DFT results

monoclinic Y6CS5 (No. 12) was studied in DFT-r2SCAN, where its elastic constant (C44) equals 80.4 GPa, its elastic constant (C55) equals 81.7 GPa, its elastic constant (C66) equals 65.4 GPa, its elastic constant (C15) equals -23.0 GPa, its elastic constant (C25) equals 23.5 GPa and its elastic constant (C35) equals 1.0 GPa.
Within r2SCAN+rVV10, rhombohedral Tl3TaSeS3 (No. 160) is found to have a calculated least direct gap with spin-orbit coupling of 2.18 eV.